According to r2SCAN+rVV10, the band of the bend of CH bonded to two C and Hf (mixed with the C-C stretch of CH bonded to two C and Hf; the 4th highest in wavenumber of 6 such; 4 modes per cell) at the reacting site after the step O-H* + HfCp2Me2 → O-Hf(C5H5)2Me* + CH4 on hydroxylated (101) face of α-cristobalite SiO2 with 4.9 OH nm⁻² present as single silanols (slab model with a cell area of 1.6 nm²) (remark: such values missed their lab check in r2SCAN+rVV10; the product may have lower forms) has a harmonic wave number of the lowest-energy mode in the band of 1030 1/cm and a max. harmonic freq. in the band of 1040 1/cm.